We ran LDA on SrCa₂SSe₂ [Immm] (ε_biax = -3.6% in the (001) plane) and found that its lowest optical phonon frequency at Γ (imaginary shown as negative) is 113.0 1/cm.

We ran r2SCAN on CaRhNiSi₂ [I4̄m2] (+1.2% strain applied along the [110] axis) and found that its lowest optical phonon frequency at Γ (imaginary shown as negative) is 173.1 1/cm.

We ran MACE-MPA-0 (machine-learned potential) on TaMoIr2 [Pmmm] and found that its lowest optical phonon frequency at Γ (imaginary shown as negative) is 77.11 1/cm.

We ran PBEsol on EuLiSF [P4/nmm] and found that its lowest optical phonon frequency at Γ (imaginary shown as negative) is 80.66 1/cm.

When GaSeI [P21/m] is calculated with LDA, the lowest optical phonon frequency at Γ (imaginary shown as negative) is 37.23 1/cm.

When ordered Mg₀.₂₅Cd₀.₂₅Hg₀.₅Te [I4̄2m] is calculated with PET-OMAD-S (machine-learned potential), the lowest optical phonon frequency at Γ (imaginary shown as negative) is 12.74 1/cm, the κ_l,avg (300 K) is 0.741 W/m-K, the in-plane (⊥ c) lattice thermal conductivity at 300 K is 0.788 W/m-K, the c-axis lattice thermal conductivity at 300 K is 0.648 W/m-K and the directionally averaged lattice thermal conductivity at 300 K without isotope scattering is 0.744 W/m-K.

When BaSr₃SbBr₅ [Imm2] (ε_biax = -0.8% in the (010) plane) is calculated with r2SCAN, the lowest optical phonon frequency at Γ (imaginary shown as negative) is 38.26 1/cm, the average ε_∞ is 3.886 and the long-wavelength refractive index n_∞ averaged over polarisation directions is 1.971.

When Li₂GeSSe₂ [Imm2] is calculated with r2SCAN, the lowest optical phonon frequency at Γ (imaginary shown as negative) is 46.93 1/cm.

When ZrMnCoGe [F4̄3m] ((001) biaxial strain, ε_∥ = +3%, ε_⊥ = 0) is calculated with HSE06, the lowest optical phonon frequency at Γ (imaginary shown as negative) is 168.8 1/cm.

When LuAuTe₂ [R3̄m] is calculated with PET-OMat-S (machine-learned potential), the lowest optical phonon frequency at Γ (imaginary shown as negative) is 41.58 1/cm.

When ordered Hg₀.₄Cd₀.₆S [R3m] is calculated with PBEsol, the lowest optical phonon frequency at Γ (imaginary shown as negative) is 20.91 1/cm.

We ran rVV10 on GeSc₂STe₃ [R3m] (ε_biax = +1% in the (0001) plane) and found that its lowest optical phonon frequency at Γ (imaginary shown as negative) is 33.03 1/cm.

We ran HSE06 on LiScSn₂O₆ [R3] (+2.4% strain applied along the [0001] axis) and found that its lowest optical phonon frequency at Γ (imaginary shown as negative) is 151.0 1/cm.

We ran PET-OMat-S (machine-learned potential) on V₃Ru₂Ir [C2/m] and found that its lowest optical phonon frequency at Γ (imaginary shown as negative) is -29.00 1/cm.

When KHS [P21/m] is calculated with BEEF-vdW, the lowest optical phonon frequency at Γ (imaginary shown as negative) is 58.65 1/cm.

When Cd₅ZnSe₄Te₂ [P3m1] is calculated with Stillinger-Weber (force field), the lowest optical phonon frequency at Γ (imaginary shown as negative) is 27.59 1/cm.